Calculated properties

compound, symmetry, case, theory, remark, result
VFeCoGa, "F-43m, #216", +1.6% biaxial strain in the (001) plane, N12, without LO-TO splitting, highest Γ-point phonon frequency 254 cm⁻¹
Ba2SrCd2, P-3m1, -, r2SCAN, -, V/N 42.6 A^3/atom
Fe2Co2PtNi, P4/mmm, -, LDA, -, D(E) averaged from about 0.2 eV below to about 0.2 eV above E_F 1.149 states/eV per atom; spin polarization near the Fermi level -68.90 %; maximum site-projected spin moment 2.679 μ_B
ZrPt5As, "P4/mmm, #123", -, r2SCAN, -, V/N 16.6 A^3/atom
IrCu2Al3, "P-3m1, #164", -, rev-vdW-DF2, -, formation energy per atom -0.47 eV per atom
ScHf2N, Cmmm, -, PBEsol, -, ν_VRH 0.310; longitudinal wave velocity of the polycrystalline aggregate 4.403 km/s; transverse elastic wave velocity in the polycrystal 2.310 km/s; elastic Debye temperature θ_D 297.5 K
Sr3Mg2CoO6, "C2, #5", -, SCAN+rVV10, -, magnetic moment 0.25 μ_B/atom
ordered Sr0.8Ba0.2S, "I4/mmm, #139", -, PET-MAD-S 1.6 (machine-learned potential), without LO-TO splitting, highest Γ-point phonon frequency 277 cm⁻¹
Hf2PdSi2, Immm, at 4.5 GPa, HSEsol, -, computed band gap E_g 0.00 eV
Sc3Cu2Al, "P4/mmm, #123", -, LDA, -, D(E) averaged from about 0.4 eV below to about 0.4 eV above E_F 0.787 states/eV per atom
Na2LiTlI4, Cmmm, -, PBEsol, -, reciprocal of the direction-averaged inverse hole effective mass 0.789 m_e; G_VRH 8.79 GPa; aggregate Young's modulus Y (VRH) 22.78 GPa; maximum phonon frequency at Γ (simulation cell) 200.0 cm⁻¹; ν_VRH 0.296; longitudinal wave velocity of the polycrystalline aggregate 2.508 km/s
SrCu2O3, Pmmn, -1% uniaxial strain along [001], BEEF-vdW, -, V/N 13.9 A^3/atom
V4Ni, "C2/m, #12", "+3% biaxial strain in the (001) plane, other dimensions held", PET-OMat-S (machine-learned potential), -, strain-induced change in total energy 27.57 meV per atom; mean in-plane stress σ_∥ (positive = tensile) 10.90 GPa
ScYN2, "P4/nmm, #129", -, PBEsol, -, C44 137.7 GPa; ν_VRH 0.198; longitudinal wave velocity of the polycrystalline aggregate 8.386 km/s; transverse elastic wave velocity in the polycrystal 5.146 km/s; elastic Debye temperature θ_D 722.1 K
Ga2C, "P63/mmc, #194", -, PBEsol, -, basal-plane resistivity due to electron-phonon scattering at 300 K 62.72 uOhm cm; phonon-induced electrical resistivity in the c direction at 300 K 19.15 uOhm cm; e-ph coupling constant 0.232; average distance an electron travels between collisions at 300 K 13.93 nm
Na6OTe2, "Fm-3m, #225", -, PBEsol, doubtful, static k value 15.0